At the PBEsol level, hexagonal PtOsRe6 (P-6m2) shows a mass density of 21.61 g/cc, a signed distance to the hull of all other phases (positive above) of 22 meV per atom and a density of states at the Fermi level of 0.78 per eV per atom.
At the r2SCAN level, orthorhombic Al5TiHfSi (Pmm2) shows a mass density of 5.11 g/cc, a signed distance to the hull of all other phases (positive above) of 10 meV per atom, a cohesive energy of the solid of 4.64 eV/atom and a density of states at the Fermi level of 0.22 per eV per atom.
At the r2SCAN+rVV10 level, hexagonal HfMg2B6 (P6/mmm) shows a mass density of 5.54 g/cc, a signed distance to the hull of all other phases (positive above) of 25 meV per atom, a cohesive energy of the solid of 5.81 eV/atom and a density of states at the Fermi level of 0.18 per eV per atom.
At the r2SCAN+rVV10 level, Cu2Ge3As2Te2 (Cmc21) shows a mass density of 5.81 g/cc, a signed distance to the hull of all other phases (positive above) of 25 meV per atom, a cohesive energy of the solid of 3.56 eV/atom and a density of states at the Fermi level of 0.02 per eV per atom.
At the r2SCAN level, monoclinic Lu2GeO5 (C2/c) shows a mass density of 7.73 g/cc, a signed distance to the hull of all other phases (positive above) of 19 meV per atom and a cohesive energy of the solid of 6.48 eV/atom.
According to r2SCAN+U, tetragonal V2O5 (P4_2/m) has a mass density of 3.79 g/cc and a signed distance to the hull of all other phases (positive above) of 72 meV per atom. Experiment gives V2O5 (orthorhombic, Pmmn) a density of 3.35 g/cm³ (theoretical density).
According to r2SCAN, monoclinic GaFe2As2 (Pm) has a mass density of 5.96 g/cc, a signed distance to the hull of all other phases (positive above) of 263 meV per atom, a cohesive energy of the solid of 3.55 eV/atom and a density of states at the Fermi level of 0.45 per eV per atom.
At the r2SCAN level, trigonal MgLiO (P-3m1) shows a mass density of 1.86 g/cc, a signed distance to the hull of all other phases (positive above) of 195 meV per atom, a cohesive energy of the solid of 3.84 eV/atom and a density of states at the Fermi level of 0.13 per eV per atom.
At the revTPSS level, Zr6ReOs2 (Cmcm) shows a mass density of 10.87 g/cc and a density of states at the Fermi level of 0.77 per eV per atom.
According to PBEsol, rhombohedral Ga6Zn8Cu3Y2 (R-3m) has a mass density of 7.53 g/cc and a density of states at the Fermi level of 0.21 per eV per atom.
According to r2SCAN+rVV10, monoclinic Zr2Se5S (Pm) has a mass density of 5.40 g/cc, a signed distance to the hull of all other phases (positive above) of 8 meV per atom and a cohesive energy of the solid of 4.85 eV/atom.
At the r2SCAN level, tetragonal WMg2BaN4 (I-42m) shows a mass density of 5.98 g/cc, a signed distance to the hull of all other phases (positive above) of 99 meV per atom and a cohesive energy of the solid of 5.07 eV/atom.